- V7Ge (Pm-3), As replacing Ge, 1 of 4 replaced: PET-OMat-S (machine-learned potential) ΔE_sub -0.4 eV
- Sr5Ga5Bi (P-6m2), In replacing Bi, 1 of 4 replaced: DFT-HSE06 ΔE_sub 1.3 eV
- HfSnTe4 (Cmc21), Sb replacing Te (site 4 of 4), 1 of 24 replaced: DFT (LDA) (remark: doubtful: it includes the strain energy of another functional's geometry) ΔE_sub 0.6 eV
- YAg5Al7 (C2), Ge replacing Al (next to 6 Ag, 7 Al and 1 Y), 1 of 14 replaced: PET-OMAD-S (machine-learned potential) ΔE_sub 0.2 eV
- W3Si5C8 (Pm), B substituting for C (site 7 of 8), 1 in 16: DFT-r2SCAN ΔE_sub 0.7 eV
- ordered In0.375Ga0.625N (Cm), Zn replacing In (site 2 of 3), 1 of 6 replaced: MS-PBEl (remark: doubtful: it includes the strain energy of another functional's geometry) ΔE_sub 1.1 eV
- Ta7WC4 (Pm), Mo replacing Ta (site 5 of 7), 1 of 14 replaced: TM (remark: doubtful: it includes the strain energy of another functional's geometry) ΔE_sub 0.9 eV
- MgCN2 (R-3m), Bi substituting for Mg, 1 in 8: DFT-r2SCAN ΔE_sub 6.8 eV
- Au5Sb3 (Pmm2), Pb replacing Sb (site 1 of 3), 1 of 12 replaced: vdW-DF3-opt2 (remark: doubtful: it includes the strain energy of another functional's geometry) ΔE_sub 0.1 eV
- HfNb2Cr2N5 (R3m), Fe replacing Cr (site 1 of 2), 1 of 8 replaced: DFT-PBEsol (remark: doubtful) ΔE_sub 1.0 eV
- V3Te (Pm-3n), Cr replacing vanadium, 1 of 24 replaced: r2SCAN+rVV10 ΔE_sub 1.0 eV
- Sr2Pt4Ga3Bi (C222), Li replacing Ga (4-fold site), 1 of 9 replaced: DFT-HSE06 (remark: doubtful: it relaxed to a cell whose proportions differ from the given one's by over 8%) ΔE_sub -0.5 eV
- LiVN2 (I-42d), Zn substituting for Li, 1 in 8: SCAN+rVV10 (remark: doubtful: it includes the strain energy of another functional's geometry) ΔE_sub 1.3 eV
- La3Rh2In3 (P31m), Cd replacing In, 1 of 9 replaced: PET-OMAD-S (machine-learned potential) ΔE_sub 0.3 eV
- MnHgC4N4S4 (I-4), As replacing S, 1 of 8 replaced: DFT-r2SCAN ΔE_sub 1.5 eV
- Ga2Al3N4P (R3m), C substituting for N (site 3 of 4), 1 in 12: DFT-r2SCAN ΔE_sub 1.7 eV